Calculated properties

## Sr2ZrNbO6 (space group P4/mmm, No. 123)
PBE results
elastic constant C33: 317.6 GPa
elastic constant C44: 62.66 GPa